Task: estimate the harmonic transition-state theory on optB88-vdW//rev-vdW-DF2 result for the reaction Ti(HN(CH3)2)(N(CH3)2)2Cp(NH)* → Ti(N(CH3)2)2Cp(NH)* + HN(CH3)2* on N/Ti-terminated TiN(100) (remark: the same calculation in rev-vdW-DF2 missed its lab check on barriers; only an estimate, as no saddle converged).
Answer: log10 of the forward rate constant in s⁻¹ (200 °C) 11.9, log10 of the forward rate constant in s⁻¹ (300 °C) 12.3, log10 of the forward rate constant in s⁻¹ (400 °C) 12.6 and log10 of the backward rate constant in s⁻¹ (300 °C, per site at unit coverages) 6.9

Q: What does harmonic transition-state theory on RPBE//rev-vdW-DF2 give for the reaction MoCp(CO)2(NO)* → Mo(CO)2(NO)* + (Cp)* on Mo(110) precovered with 9.1 CO per nm² (1.75 nm² cell) (remark: an adsorbed state may be short-lived; a lower path may have been missed; only an estimate, as no saddle converged; may be too fast, as any rise to the separated fragments isn't counted)?
A: The log10 of the forward rate constant in s⁻¹ (200 °C) is -22.7, the log10 of the forward rate constant in s⁻¹ (300 °C) is -15.7 and the log10 of the forward rate constant in s⁻¹ (400 °C) is -10.8.

Q: What does harmonic transition-state theory on RPBE//rev-vdW-DF2 give for the reaction RhCl3* → RhCl2* + Cl* on Rh(111) precovered with 9.9 CO per nm² (1.01 nm² cell) (remark: may be too fast, as any rise to the separated fragments isn't counted; the reactant is unbound in this method, so this means little)?
A: The log10 of the forward rate constant in s⁻¹ (200 °C) is 13.0, the log10 of the forward rate constant in s⁻¹ (300 °C) is 13.1 and the log10 of the forward rate constant in s⁻¹ (400 °C) is 13.1.

Q: What does harmonic transition-state theory on RPBE//rev-vdW-DF2 give for bond cleavage in Si₂Cl₆* yielding SiCl₂SiCl₃* and Cl* on the Co/Si-terminated (100) facet of CoSi decorated with Si adatoms at 13.7 nm⁻² (1.17 nm² cell) (remark: may be too fast, as any rise to the separated fragments isn't counted; the reactant is unbound in this method, so this means little)?
A: The log10 of the forward rate constant in s⁻¹ (200 °C) is 2.7, the log10 of the forward rate constant in s⁻¹ (300 °C) is 4.3 and the log10 of the forward rate constant in s⁻¹ (400 °C) is 5.5.

Q: What does harmonic transition-state theory on optB88-vdW//rev-vdW-DF2 give for the elementary step cyclo[CCCHCH(O)CHCH]* → cyclo[CCCHCCH(O)CH]* + H* on the Ir(100) surface (remark: the same calculation in rev-vdW-DF2 missed its lab check on barriers)?
A: The log10 of the forward rate constant in s⁻¹ (200 °C) is -0.9, the log10 of the forward rate constant in s⁻¹ (300 °C) is 1.6, the log10 of the forward rate constant in s⁻¹ (400 °C) is 3.4 and the log10 of the backward rate constant in s⁻¹ (300 °C, per site at unit coverages) is 9.1.

Q: What does harmonic transition-state theory on RPBE//rev-vdW-DF2 give for SiHOC(CH₃)(CHC(CH₃)(O))(ads) → SiOC(CH₃)(CHC(CH₃)(O))(ads) + H(ads) on Ru(101̄1) (remark: the saddle is mainly another motion than the bond's breaking)?
A: The log10 of the forward rate constant in s⁻¹ (200 °C) is 12.7, the log10 of the forward rate constant in s⁻¹ (300 °C) is 12.7, the log10 of the forward rate constant in s⁻¹ (400 °C) is 12.8 and the log10 of the backward rate constant in s⁻¹ (300 °C, per site at unit coverages) is 7.8.

Q: What does harmonic transition-state theory on rev-vdW-DF2 give for NH₃* + I* → NH₂* + HI* on Al-terminated Ni₂Al₃(101̄1) (remark: this method missed its lab check on barriers; the path's real top is probably higher; only an estimate, as no saddle converged)?
A: The log10 of the forward rate constant in s⁻¹ (200 °C, per site at unit coverages) is -6.1, the log10 of the forward rate constant in s⁻¹ (300 °C, per site at unit coverages) is -2.7, the log10 of the forward rate constant in s⁻¹ (400 °C, per site at unit coverages) is -0.2 and the log10 of the backward rate constant in s⁻¹ (300 °C, per site at unit coverages) is 7.7.

Task: estimate the harmonic transition-state theory on RPBE//rev-vdW-DF2 result for the elementary step AlCl₃* → AlCl₂* + Cl* on the Al/Cu-terminated θ-CuAl₂(101) surface.
Answer: log10 of the forward rate constant in s⁻¹ (200 °C) 12.3, log10 of the forward rate constant in s⁻¹ (300 °C) 12.4, log10 of the forward rate constant in s⁻¹ (400 °C) 12.4, log10 of the backward rate constant in s⁻¹ (300 °C, per site at unit coverages) 12.2 and log10 of the reaction probability per collision from the gas (300 °C) 0.0

Q: What does harmonic transition-state theory on RPBE//rev-vdW-DF2 give for the elementary step CHCHC* + * → CHC* + CH* on Si-terminated Mo₅Si₃(110)?
A: The log10 of the forward rate constant in s⁻¹ (200 °C) is 5.0, the log10 of the forward rate constant in s⁻¹ (300 °C) is 6.4, the log10 of the forward rate constant in s⁻¹ (400 °C) is 7.5 and the log10 of the backward rate constant in s⁻¹ (300 °C, per site at unit coverages) is 5.9.

Q: What does harmonic transition-state theory on optB88-vdW//rev-vdW-DF2 give for the reaction W(CH3)6* → W(CH3)5* + CH3* on Si-terminated tetragonal WSi2(112) precovered with 7.2 H per nm² (1.24 nm² cell) (remark: the same calculation in rev-vdW-DF2 missed its lab check on clean surfaces' barriers; may be too fast, as any rise to the separated fragments isn't counted)?
A: The log10 of the forward rate constant in s⁻¹ (200 °C) is 4.5, the log10 of the forward rate constant in s⁻¹ (300 °C) is 6.0 and the log10 of the forward rate constant in s⁻¹ (400 °C) is 7.1.

Task: estimate the harmonic transition-state theory on r²SCAN+rVV10//rev-vdW-DF2 result for the dissociation of adsorbed CH₃C(CH₂)NCCHN into adsorbed CH₃C(CH)NCCHN and H on the Co/Si-terminated CoSi₂(110) surface (remark: the same calculation in rev-vdW-DF2 missed its lab check on barriers).
Answer: log10 of the forward rate constant in s⁻¹ (200 °C) 10.7, log10 of the forward rate constant in s⁻¹ (300 °C) 11.2, log10 of the forward rate constant in s⁻¹ (400 °C) 11.5 and log10 of the backward rate constant in s⁻¹ (300 °C, per site at unit coverages) 9.4

Task: estimate the harmonic transition-state theory on optB88-vdW//rev-vdW-DF2 result for the dissociation of HfBr₃* into HfBr₂* and Br* on the Si-terminated HfSi(210) surface (lattice parameters b < c < a) (remark: the same calculation in rev-vdW-DF2 missed its lab check on barriers; the saddle has no imaginary mode on a rigid slab).
Answer: log10 of the forward rate constant in s⁻¹ (200 °C) 5.8, log10 of the forward rate constant in s⁻¹ (300 °C) 6.9, log10 of the forward rate constant in s⁻¹ (400 °C) 7.8 and log10 of the backward rate constant in s⁻¹ (300 °C, per site at unit coverages) 11.2

Q: What does harmonic transition-state theory on optB88-vdW//rev-vdW-DF2 give for the reaction MoCl5* → MoCl4* + Cl* on Si-terminated tetragonal MoSi2(112) precovered with 3.2 N(CH3)2 per nm² (1.24 nm² cell) (remark: the same calculation in rev-vdW-DF2 missed its lab check on clean surfaces' barriers; may be too fast, as any rise to the separated fragments isn't counted)?
A: The log10 of the forward rate constant in s⁻¹ (200 °C) is 9.5, the log10 of the forward rate constant in s⁻¹ (300 °C) is 10.1, the log10 of the forward rate constant in s⁻¹ (400 °C) is 10.5 and the log10 of the reaction probability per collision from the gas (300 °C, if the layer doesn't block it) is 0.0.

Task: estimate the harmonic transition-state theory on RPBE//rev-vdW-DF2 result for the reaction Pt(CH3)(CO)2* → Pt(CO)2* + CH3* on Pt(111) (remark: a ligand is bound by another atom than usual; the barrier may be too low, as DFT didn't follow the whole path; an earlier saddle may be higher).
Answer: log10 of the forward rate constant in s⁻¹ (200 °C) 8.8, log10 of the forward rate constant in s⁻¹ (300 °C) 9.6 and log10 of the forward rate constant in s⁻¹ (400 °C) 10.1

Q: What does harmonic transition-state theory on optB88-vdW//rev-vdW-DF2 give for the reaction Ru(CH3CH(CH2)CH3)F4* + H* → RuF4* + CH3CH(CH3)CH3* on Al/Ru-terminated RuAl(110) (remark: the same calculation in rev-vdW-DF2 missed its lab check on barriers; a much lower path may exist)?
A: The log10 of the forward rate constant in s⁻¹ (200 °C, per site at unit coverages) is -1.4, the log10 of the forward rate constant in s⁻¹ (300 °C, per site at unit coverages) is 1.1, the log10 of the forward rate constant in s⁻¹ (400 °C, per site at unit coverages) is 2.8 and the log10 of the backward rate constant in s⁻¹ (300 °C, per site at unit coverages) is -2.9.

Q: What does harmonic transition-state theory on optB88-vdW//rev-vdW-DF2 give for the reaction Si(CH3)3(OCH(CH2N(CH3)2)(CH3))* → dmap* + Si(CH3)3* on Ni(111) (dmap: 1-dimethylamino-2-propoxide) (remark: the same calculation in rev-vdW-DF2 missed its lab check on barriers)?
A: The log10 of the forward rate constant in s⁻¹ (200 °C) is -3.8, the log10 of the forward rate constant in s⁻¹ (300 °C) is -1.1, the log10 of the forward rate constant in s⁻¹ (400 °C) is 0.7, the log10 of the backward rate constant in s⁻¹ (300 °C, per site at unit coverages) is -1.5 and the log10 of the reaction probability per collision from the gas (300 °C) is -6.2.

Task: estimate the harmonic transition-state theory on optB88-vdW//rev-vdW-DF2 result for the reaction Pt(CH2CHCH2)2* → Pt(CH2CHCH2)* + CH2CHCH2* on Si-terminated PtSi(011) (axes b < a < c) precovered with 2.5 H per nm² (1.58 nm² cell) (remark: the same calculation in rev-vdW-DF2 missed its lab check on clean surfaces' barriers; the saddle is mainly another motion than the bond's breaking; may be too fast, as any rise to the separated fragments isn't counted).
Answer: log10 of the forward rate constant in s⁻¹ (200 °C) 10.2, log10 of the forward rate constant in s⁻¹ (300 °C) 10.8, log10 of the forward rate constant in s⁻¹ (400 °C) 11.3 and log10 of the reaction probability per collision from the gas (300 °C, if the layer doesn't block it) 0.0

Q: What does harmonic transition-state theory on r²SCAN+rVV10//rev-vdW-DF2 give for the reaction ZrCpCl3* + Si* → ZrCpCl2* + SiCl* on Si-terminated ZrSi2(021) (axes c < a < b) (remark: the same calculation in rev-vdW-DF2 missed its lab check on barriers)?
A: The log10 of the forward rate constant in s⁻¹ (200 °C, per site at unit coverages) is 5.9, the log10 of the forward rate constant in s⁻¹ (300 °C, per site at unit coverages) is 7.0, the log10 of the forward rate constant in s⁻¹ (400 °C, per site at unit coverages) is 7.8 and the log10 of the backward rate constant in s⁻¹ (300 °C, per site at unit coverages) is 1.1.

Q: What does harmonic transition-state theory on r²SCAN+rVV10//rev-vdW-DF2 give for the reaction Hf(NH3)CpCl3* → Hf(HCl)(NH2)CpCl2* on Hf/N-terminated HfN(100) (remark: the same calculation in rev-vdW-DF2 missed its lab check on barriers; an adsorbate's ring lies on the surface, and has nearly left its metal; the barrier may be far too high, as the path may not begin at the reactant's lowest pose; a reactant or product has no intact minimum; further bonds break past the saddle)?
A: The log10 of the forward rate constant in s⁻¹ (200 °C) is -12.4, the log10 of the forward rate constant in s⁻¹ (300 °C) is -8.2 and the log10 of the forward rate constant in s⁻¹ (400 °C) is -5.3.

Task: estimate the harmonic transition-state theory on r²SCAN+rVV10//rev-vdW-DF2 result for the NiSi(010) surface step SiH₂F₂(ad) → SiH₂F(ad) + F(ad) (Ni/Si-terminated, cell edges b < a < c) (remark: the same calculation in rev-vdW-DF2 missed its lab check on barriers).
Answer: log10 of the forward rate constant in s⁻¹ (200 °C) 4.9, log10 of the forward rate constant in s⁻¹ (300 °C) 6.3, log10 of the forward rate constant in s⁻¹ (400 °C) 7.3 and log10 of the reaction probability per collision from the gas (300 °C) -1.5

Task: estimate the harmonic transition-state theory on optB88-vdW//rev-vdW-DF2 result for CH₂CHCH₂* → CH₂CHCH* + H* on the Al-terminated NiAl(100) surface (remark: the same calculation in rev-vdW-DF2 missed its lab check on barriers).
Answer: log10 of the forward rate constant in s⁻¹ (200 °C) 1.4, log10 of the forward rate constant in s⁻¹ (300 °C) 3.6, log10 of the forward rate constant in s⁻¹ (400 °C) 5.1 and log10 of the backward rate constant in s⁻¹ (300 °C, per site at unit coverages) 2.0

Q: What does harmonic transition-state theory on RPBE//rev-vdW-DF2 give for the reaction Ta(NH3)Cp(CO)4* → Ta(NH3)Cp(CO)3* + CO* on N-terminated ε-TaN(10-11)?
A: The log10 of the forward rate constant in s⁻¹ (200 °C) is 10.9, the log10 of the forward rate constant in s⁻¹ (300 °C) is 11.2, the log10 of the forward rate constant in s⁻¹ (400 °C) is 11.4 and the log10 of the backward rate constant in s⁻¹ (300 °C, per site at unit coverages) is 6.1.

Task: estimate the harmonic transition-state theory on r²SCAN+rVV10//rev-vdW-DF2 result for the surface reaction SiCl₄_ad → SiCl₃_ad + Cl_ad on Si-terminated Mo₃Si(110) in the presence of 11.8 coadsorbed N per nm² (1.35 nm² cell) (remark: the same calculation in rev-vdW-DF2 missed its lab check on clean surfaces' barriers; the surface itself rearranges; the layer rearranges into a lower form than its reference; the layer has a lower arrangement that the search missed; counts from the reactant's rearranged layer; may include a further rebuilding of the surface).
Answer: log10 of the forward rate constant in s⁻¹ (200 °C) 7.8, log10 of the forward rate constant in s⁻¹ (300 °C) 8.6 and log10 of the forward rate constant in s⁻¹ (400 °C) 9.1

Q: What does harmonic transition-state theory on RPBE//rev-vdW-DF2 give for the reaction hfac* → CF3C(O)CC(CF3)O* + H* on Al/Cu-terminated η2-CuAl(001) (axes b < c < a) (hfac: hexafluoroacetylacetonate) (remark: a much lower path may exist)?
A: The log10 of the forward rate constant in s⁻¹ (200 °C) is -2.4, the log10 of the forward rate constant in s⁻¹ (300 °C) is 0.5, the log10 of the forward rate constant in s⁻¹ (400 °C) is 2.5 and the log10 of the backward rate constant in s⁻¹ (300 °C, per site at unit coverages) is 3.7.

Task: estimate the harmonic transition-state theory on rev-vdW-DF2 result for the Si₂Cl₆* → 2 SiCl₃* reaction on silicon-terminated NiSi₂(111) carrying a 5.2 nm⁻² CO precoverage (1.15 nm² cell) (remark: this method missed its lab check on clean surfaces' barriers; only an estimate, as no saddle converged; may be too fast, as any rise to the separated fragments isn't counted).
Answer: log10 of the forward rate constant in s⁻¹ (200 °C) 0.3, log10 of the forward rate constant in s⁻¹ (300 °C) 2.4, log10 of the forward rate constant in s⁻¹ (400 °C) 3.8 and log10 of the reaction probability per collision from the gas (300 °C, if the layer doesn't block it) -9.7

Task: estimate the harmonic transition-state theory on optB88-vdW//rev-vdW-DF2 result for cleavage of SiH₃N(CH₃)₂* into SiH₂N(CH₃)₂* + H* on a TaSi₂(101̄2) slab terminated by Si and pre-covered by 7.9 CH₃ per nm² (1.53 nm² cell) (remark: the same calculation in rev-vdW-DF2 missed its lab check on clean surfaces' barriers; the surface itself rearranges; an adsorbed state may be short-lived; it may split as it lands; the layer has a lower arrangement that the search missed; may be too fast, as any rise to the separated fragments isn't counted).
Answer: log10 of the forward rate constant in s⁻¹ (200 °C) -1.7, log10 of the forward rate constant in s⁻¹ (300 °C) 0.3 and log10 of the forward rate constant in s⁻¹ (400 °C) 1.6

Task: estimate the harmonic transition-state theory on r²SCAN+rVV10//rev-vdW-DF2 result for the reaction SiHCH3* → SiCH3* + H* on Si/Ti-terminated Ti5Si3(0001) (remark: the same calculation in rev-vdW-DF2 missed its lab check on barriers; run without spin, with rev-vdW-DF2's change with spin added; the program warned about an electronic state; the barrier may be too low, as DFT didn't follow the whole path).
Answer: log10 of the forward rate constant in s⁻¹ (200 °C) 10.8, log10 of the forward rate constant in s⁻¹ (300 °C) 11.4, log10 of the forward rate constant in s⁻¹ (400 °C) 11.9 and log10 of the backward rate constant in s⁻¹ (300 °C, per site at unit coverages) 3.6

Task: estimate the harmonic transition-state theory on r²SCAN+rVV10//rev-vdW-DF2 result for the reaction ScCp2Cl* → ScCp2* + Cl* on Al/Sc-terminated Al3Sc(111) precovered with 10.3 H per nm² (2.03 nm² cell) (remark: the same calculation in rev-vdW-DF2 missed its lab check on clean surfaces' barriers; may be too fast, as any rise to the separated fragments isn't counted).
Answer: log10 of the forward rate constant in s⁻¹ (200 °C) 5.1, log10 of the forward rate constant in s⁻¹ (300 °C) 6.4 and log10 of the forward rate constant in s⁻¹ (400 °C) 7.3

Q: What does harmonic transition-state theory on r²SCAN+rVV10//rev-vdW-DF2 give for the reaction Ti(CH₃)Cl₃* + SiI₃* → Ti(CH₃)Cl₂* + SiClI₃* on TiSi₂(131) (C54) with a mixed Si/Ti termination (axis convention a < b < c) (remark: the same calculation in rev-vdW-DF2 missed its lab check on barriers; the barrier may be far too high, as the top wasn't joined to the reactant; no saddle, as the path falls straight to the products; a reactant or product has no intact minimum)?
A: The log10 of the forward rate constant in s⁻¹ (200 °C, per site at unit coverages) is -8.6, the log10 of the forward rate constant in s⁻¹ (300 °C, per site at unit coverages) is -4.8 and the log10 of the forward rate constant in s⁻¹ (400 °C, per site at unit coverages) is -2.2.

Task: estimate the harmonic transition-state theory on optB88-vdW//rev-vdW-DF2 result for WF₆(a) + Si(CH₃)₃(a) → WF₅(a) + SiF(CH₃)₃(a) on a W(110) surface (remark: the same calculation in rev-vdW-DF2 missed its lab check on barriers; an adsorbed state has a lower form, perhaps behind a barrier; the path may rise further; a lower path, on which other bonds change too, may exist; only an estimate, as no saddle converged; further bonds break past the saddle).
Answer: log10 of the forward rate constant in s⁻¹ (200 °C, per site at unit coverages) 6.9, log10 of the forward rate constant in s⁻¹ (300 °C, per site at unit coverages) 8.0 and log10 of the forward rate constant in s⁻¹ (400 °C, per site at unit coverages) 8.7